Simulation summary

## O_i near the a-Hf₀.₅Zr₀.₅O₂/a-SiO₂ interface, 4.0 Å into the amorphous Hf0.5Zr0.5O2 from interface 1, bonded to 3 Hf + 1 O at charge +2, bonded to 1 Hf + 1 Si at charge -2
HISS results
remark: one site in one model; the glass itself may hold the carrier; includes a wider rearrangement of the stack; the defect moves or rebonds away from this site; not converged with the cell's size; the same calculation in HSE06 missed its lab check
E(+2/0) − E_V, with E_V of amorphous Hf₀.₅Zr₀.₅O₂: 0.78 eV